Calculated properties

N₅NbTi₃Zr (R3m), neutral niobium-site vacancy, 40 atoms/cell by DFT-r2SCAN -> mean outward relaxation of the nearest neighbours around the defect 0.025 angstrom, max. displacement of host atoms 0.098 angstrom